First-principles data

MgCrO4 (Cmcm) by DFT-r2SCAN → E_f -2.3 eV per atom; vs lab value: MgCrO4 (phase not stated): formation enthalpy = -318.3 kcal/mol, or -2.3 eV/atom
Mn5Ga2Si (I4/mmm) by DFT-r2SCAN → E_f -0.2 eV per atom
TiFePt2 (P4/mmm) by DFT-r2SCAN → E_f -0.8 eV per atom
CaBeP (P6_3/mmc) by DFT-r2SCAN → E_f -0.9 eV per atom
MgNiGe2O6 (R3) by r²SCAN+U → E_f -2.0 eV per atom
NiPdSi (P4/nmm) by DFT-r2SCAN → E_f -0.6 eV per atom
LiSrP3O9 (P-1) by r²SCAN+rVV10 → E_f -2.7 eV per atom
Li2Mg3Si2 (R-3m) by DFT-r2SCAN → E_f -0.2 eV per atom
Pb2MnReO6 (I4mm) by r²SCAN+U → E_f -1.7 eV per atom
Fe3Co5 (Cmmm) by DFT-r2SCAN → E_f -0.2 eV per atom
ZrNiSi2 (Cmcm) by DFT-r2SCAN → E_f -0.8 eV per atom
PdAu (R-3m) by DFT-r2SCAN → E_f -0.1 eV per atom